At the HSE06 at r2SCAN's lattice level, substitutional hafnium on the silicon site next to substitutional boron on the silicon site in β-Si₃N₄ (charge -1, C1 but nearly Cs symmetry) shows a shortest B–N bond length at the defect of 1.522 angstrom. At the RPBE at r2SCAN's lattice level, substitutional magnesium on the gallium site next to substitutional boron on the gallium site in wurtzite GaN (charge -1, C1 symmetry) shows a shortest B–N bond length at the defect of 1.594 angstrom.